Computed values

r2SCAN-D4//ωB97X-D3(BJ) predicts that the reactant complex of the gas-phase abstraction Rh(MeCp)(chd) + CH3 → Rh(cyclo[C(CH2)CHCHCHCH])(chd) + CH4 (doublet; chd: 1,3-cyclohexadiene) (remark: not checked against measurements) has a relative enthalpy at 298 K (vs. separated reactants) of -1.6 kJ mol⁻¹.

r2SCAN+rVV10 predicts that the reaction Zn-O + HCl → Zn-Cl + H-O of one molecule with one Zn-O bond in amorphous ZnSnO3 (at one 2.1 Å bond picked as typical, with the attacked Zn bonded to 6 O, and the leaving O to 3 Zn and 1 Sn at angles of 89°, 107° and 148° to the bond) (remark: this method missed its lab check on reaction energies; a learned potential made the glass; other bonds change too; the search is unsure in glasses with a metal; the molecule falls apart with no barrier; the energy may include a settling of the glass) has a ΔE_rxn (vs. free molecule + empty glass, negative = favourable) of 0.80 eV.

DFT (r2SCAN) predicts that As on Si's site next to P on Si's site in 4H-SiC (P63mc) (4H polytype, charge 0, on the Si site with 4 C at 1.88 to 1.89 Å and the Si site with 4 C at 1.89 to 1.90 Å) (remark: such values missed their lab check) has an initial-state shift in C 1s core-electron binding energy (ΔCEBE) from its perfect-crystal value, for a single atom 1.4 Å from the defect center of -0.47 eV, an initial-state shift in C 1s core-electron binding energy (ΔCEBE) from its perfect-crystal value, for a single atom 2.1 Å from the defect center of 0.56 eV, an average change in carbon 1s binding energy from its perfect-crystal value for 2 atoms 2.6 Å from the defect center (initial-state approximation) of 0.47 eV, an average change in silicon 2p binding energy from its perfect-crystal value for 2 atoms 2.6 Å from the defect center (initial-state approximation) of -0.15 eV, an average change in carbon 1s binding energy from its perfect-crystal value for 2 atoms 3.0 Å from the defect center (initial-state approximation) of 0.54 eV and an initial-state shift in C 1s core-electron binding energy (ΔCEBE) from its perfect-crystal value, for a single atom 3.4 Å from the defect center of 0.28 eV.

r2SCAN+rVV10 predicts that the band of the O-H stretch of weakly hydrogen-bonded OH bonded to Si (the lower in wavenumber of 2 such; one mode per cell) at the reacting site after the step O-SiMe3* + AlMe3 → O-AlMe2* + SiMe4 (earlier: SiMe3(NMe2) binds at O-H and loses NMe2 as HNMe2) on OH-terminated α-cristobalite SiO2(101) with 4.9 single Si-OH groups per nm² (1.6 nm² surface cell) (remark: not checked against measurements; the product may have lower forms) has a surface-normal component of the infrared intensity per cell of 96 km/mol.

RPBE//r2SCAN+rVV10 predicts that the etch reaction LaCl3(s) + N2H4(g) → LaCl3(N2H4)(g) of LaCl3 (bulk) (P63/m) (remark: only r2SCAN+rVV10 has a lab check's verdict) has a net reaction energy per atom removed of 0.59 eV.

G0W0@ωB97X-D3(BJ)//ωB97X-D3(BJ) gives gaseous GeCl (name: chlorogermylidyne radical) (remark: not checked against measurements) a binding energy of the occupied level numbered 1 from the HOMO, degenerate sets counted once of 7.5 eV, a binding energy of the occupied level numbered 2 from the HOMO, degenerate sets counted once of 11.4 eV, a binding energy of the occupied level numbered 3 from the HOMO, degenerate sets counted once of 11.9 eV, a binding energy of the occupied level numbered 4 from the HOMO, degenerate sets counted once of 12.0 eV, a binding energy of the occupied level numbered 5 from the HOMO, degenerate sets counted once of 12.3 eV and a binding energy of the occupied level numbered 6 from the HOMO, degenerate sets counted once of 16.1 eV.

HSE06-D3(BJ)//r2SCAN+rVV10 with a ωB97M-V cluster correction predicts that the etch step (*Ge)GeH(OH)2 + HF(g) → *GeH + GeHF(OH)2(g) (HF breaking the last Ge-Ge back bond) on H-covered Ge(111) with one adatom bound to each topmost Ge (cell area 1.25 nm²) (remark: not checked against measurements) has an adsorption energy ΔE_ads of the unreacted species (more negative = more strongly bound) of -0.46 eV, an energy of the separated products relative to the separated reactants of -0.04 eV, an E(adsorbed products) − E(separated reactants) of -0.30 eV and an E_des of the gaseous product of 0.26 eV.

hybrid DFT (HSE06) predicts that Be on Ga's site next to Fe on Ga's site in beta-Ga2O3 (C2/m) (in its lowest form at each charge) (remark: not checked against measurements) has a relaxation volume ΔV_rel of the 0 charge state of -6.2 Å3.

HSE06 on r2SCAN geometries gives an O atom (bonded to 2 Ga and 1 Zn; 3.86 Å from the defect) at interstitial H (charge -1; as a hydroxyl; nearest metals Ga at 2.4 Å, Ga at 2.4 Å, In at 2.8 Å, Ga at 2.9 Å and Ga at 3.0 Å) in amorphous mixed oxide of indium, gallium and zinc in the atomic proportions 1:2:1 (remark: such values missed their lab check; a learned potential made the glass; it may ionize in a larger cell; metals trap two of the electrons, and in HSE06 such forms are almost never as stable as charge +1; includes a lasting rearrangement of the glass) a ¹⁷O quadrupole coupling C_Q (eQV_zz/h) of 5.08 MHz.

LC-ωPBE gives a Si dangling bond (backed by three C) near the interface of Al2O3 on 4H-SiC(0001) (0.8 Å into the 4H-SiC from interface 1, the Si face, (0001), of 4H-SiC against Al2O3, total charge 0, reaction: Si• + HCl → Si-Cl + H) (remark: one path at one site in one model; the start was held apart, and is no minimum; a doubtful saddle; no saddle lies above both ends; not checked against measurements) a ΔE‡ (forward) of 0.00 eV.

RPBE//rev-vdW-DF2 gives bond scission in HCOOH* to give HCO* and OH* on Mo(321) with a pre-existing (CH3)3CN adlayer of density 3.0 nm⁻² (supercell area of 1.67 nm²) (remark: the layer has a lower arrangement that the search missed; counts from the reactant's rearranged layer; the top may be too high, as its layer is in a higher form than the reactant's; the search may have missed a lower arrangement of the layer; any barrier to entering the layer is left out) an ETS − E(gas-phase reactant) of 0.39 eV.

LDA on PBEsol geometries gives a random distribution of Cu on the Ru sublattice of ruthenium metal (Ru) (No. 194) (N_defects/N_sites = 12.0/100) a g(EF), electronic density of states per atom at the Fermi level of 0.86 states/(eV atom).

LAK on r2SCAN geometries predicts that an O atom (neighbours Ga at 1.85 Å (which has 4 O), Ga at 1.90 Å (4 O), Ga at 1.93 Å (3 O); 3.18 Å from the defect) at an O vacancy holding one H (charge 0; as H on metal; the missing O was bonded to 1 Ga and 3 Zn; nearest metals Zn at 1.8 Å, Zn at 1.9 Å, Ga at 1.9 Å, Ga at 2.9 Å and Zn at 3.0 Å) in amorphous Ga-Zn oxide (Ga:Zn = 1:1) (remark: a learned potential made the glass; it may ionize in a larger cell; this form is never the stable one in HSE06) has a s-projected atomic spin population (PAW sphere) of 0.011 electrons and a p-orbital spin population in the atom's PAW sphere of 0.040 electrons.

B3LYP-D4/C-PCM with 12 explicit outer waters gives aqueous [MoO(NH2OH)(OH)3(H2O)] (octahedral, doublet, ligand bound by 1 O on N, protonated at amine N; ligand, in any protonation state: hydroxylamine) a mean bond length from Mo to the ligand's O on N of 2.043 Å, an average Mo=O bond length of 1.697 Å, a Mo–O(H) bond length (avg.) of 1.981 Å, an average molybdenum–water bond length of 2.599 Å, a hydrogen-bond number NHB (donor: solute, acceptor: outer waters) of 5 and a number of hydrogen bonds donated to the solute by outer-shell water molecules of 6.

RPBE + defect scattering theory gives the nitrogen–vacancy complex (N_i–V_Lu) in lutetium monosilicide (LuSi) (No. 63) (in a hole beside the vacant site) (remark: not checked against measurements; probably only metastable against splitting into two defects) a Δρ0,avg/c in the dilute limit of 64.2 μΩ cm per at.%.

CCSD(T)//ωB97X-D3(BJ) predicts that the reaction LaCl3(CO)(g) → LaCl2(CO)(g) + Cl(g) (remark: not checked against measurements) has a bond dissociation energy at 0 K of 5.02 eV.

HSE06 on r2SCAN geometries gives an In atom (bonded to 5 O; 2.78 Å from the defect) at interstitial H (charge +1; as a hydroxyl; nearest metals Ga at 2.4 Å, Ga at 2.7 Å, In at 2.8 Å, In at 2.8 Å and In at 2.8 Å) in In-Ga-O in the amorphous phase (In:Ga at. ratio 1:1) (remark: such values missed their lab check, which had only other elements; a learned potential made the glass) a ¹¹⁵In quadrupolar coupling constant C_Q of 184 MHz.

DFT (r2SCAN) predicts that Y on Al's site next to interstitial N in wurtzite AlN (P63mc) (charge -1, Cs symmetry, local vibrational mode: the highest of 2) has a harmonic wavenumber shift Δν for ¹⁵N-for-¹⁴N substitution at the defect's nitrogen atom of -16.4 1/cm and a harmonic mode shift Δν on ¹⁵N labelling of one ¹⁴N site 1.49 Å away from the defect N of -16.3 1/cm.

RPBE gives diffusion of the interstitial C along the Σ3 (111)[1-10] symmetric tilt grain boundary in fluorite NiSi2 (remark: not checked against measurements; some host atoms leave their sites in the lowest form) a defect segregation energy, E_seg, from the NiSi2 bulk to the boundary (negative for attraction) of -1.21 eV.

r2SCAN+rVV10 gives the reaction O-AlH2(NMe3)* + H2O → O-AlH(OH)(NMe3)* + H2 (co-reactant's ligand exchange; following O-H* + AlH3(NMe3) → O-AlH2(NMe3)* + H2; the grafted Al is bonded to one O and one OH of the surface) on α-Al2O3(0001) hydroxylated to 15.3 bridging OH/nm² (cell area 1.37 nm²) a ΔE_ZPE for the forward barrier from the adsorbed state of -0.12 eV, a ZPE(TS) − ZPE(separated reactants) of -0.02 eV, a zero-point energy correction to the adsorption energy before reaction of 0.10 eV and a ZPE contribution to ΔE_rxn (separated products relative to separated reactants) of -0.14 eV.

DD-r2SCAN predicts that the arsenic–vacancy complex (As_B–V_B) in c-boron arsenide (lowest-energy structure taken separately for each charge) (remark: not checked against measurements) has an acceptor ionization energy (0/-) of 0.76 eV, a pressure coefficient of the energy separation from the VBM up to the (0/-1) level of -2 meV/GPa and a pressure coefficient of the depth of the (0/-1) charge transition level below the conduction band edge of -4 meV/GPa.

HSE06 at r2SCAN's lattice gives the carbon–hydrogen complex (C_B–H_i) in c-boron nitride (charge 0, C3v symmetry, local vibrational mode: the highest of 2, mainly a stretch of C-H) (remark: rough, as the stretch pulls hard on its neighbours) a harmonic vibrational frequency of 2801 1/cm.

r2SCAN+rVV10 gives a free-standing (101) film of 6 cation layers cut from tetragonal (P42/nmc) Hf0.5Zr0.5O2 (indexed on a 3.6 × 3.6 × 5.2 Å cell, Hf and Zr in alternate planes, 1×2 cell, bare, doped with 2 Y for Hf and 1 O vacancy per 90 Å² cell, dopants in the middle layers) (remark: not checked against measurements) a mean doping-induced bond-vector change in cation layer 1 from the face with the higher pre-doping vacuum level of 0.11 Å, a mean doping-induced bond-vector change in cation layer 2 from the face with the higher pre-doping vacuum level of 0.10 Å, a mean doping-induced bond-vector change in cation layer 3 from the face with the higher pre-doping vacuum level of 0.16 Å, a mean doping-induced bond-vector change in cation layer 4 from the face with the higher pre-doping vacuum level of 0.33 Å, a mean doping-induced bond-vector change in cation layer 5 from the face with the higher pre-doping vacuum level of 0.25 Å and a mean doping-induced bond-vector change in cation layer 6 from the face with the higher pre-doping vacuum level of 0.19 Å.

r2SCAN ΔSCF gives the aluminum–oxygen complex (Al_Y–O_i) in cubic yttria (No. 206) (charge 0, on the Y site with 6 O at 2.25 to 2.33 Å, atom: O with 1 O at 1.49 Å, 1 Al at 1.92 Å and 2 Y at 2.46 to 2.61 Å, part of the defect) (remark: such values missed their lab check) an O 1s XPS chemical shift relative to the defect-free host of 2.70 eV, an initial-state O 1s binding-energy shift with respect to the pristine crystal of 2.47 eV and a final-state relaxation contribution to the O 1s BE shift from the perfect-lattice value of 0.23 eV.